Computed values

Task: estimate the r²SCAN+rVV10 result for triclinic K3SbO in P-1, #2.
Answer: bulk modulus 17 GPa